r²SCAN+rVV10 predicts that amorphous zinc silicon germanium oxide (Si/(Zn+Si+Ge) = 0.3, Ge/(Zn+Si+Ge) = 0.13) (remark: a learned potential made the glass) has a high-frequency relative permittivity (ε∞) of 3.09 and a static dielectric constant ε0 of 8.83. r²SCAN+rVV10 predicts that amorphous Hf48Y20Al17La15 oxide (remark: a learned potential made the glass; this method failed its lab check; its conductivities tend to be low) has an AF thermal conductivity at 100 K of 0.403 W/mK, an AF thermal conductivity at 150 K of 0.558 W/mK, an AF thermal conductivity at 200 K of 0.673 W/mK, an AF thermal conductivity at 250 K of 0.756 W/mK, an AF thermal conductivity at 400 K of 0.887 W/mK and an AF thermal conductivity at 500 K of 0.927 W/mK. r²SCAN+rVV10 gives a-Te-Ge (34 at.% Ge, balance Te) (remark: a learned potential made the glass; this method failed its lab check; its conductivities tend to be low) a harmonic Allen-Feldman heat conductivity at 300 K of 0.140 W/mK and a thermal diffusivity D at T = 300 K of 0.115 mm²/s. r²SCAN+rVV10 predicts that a-Se-Te-Ge (37 at.% Te and 9 at.% Ge, balance Se) (remark: a learned potential made the glass) has a material density of 4.889 g cm⁻³, a Young modulus of 15.363 GPa, an average number of nearest neighbors per atom of 2.303, a mean bond length ⟨d⟩ of 2.541 angstrom and a formation energy per atom (E_form) of 0.021 eV atom⁻¹.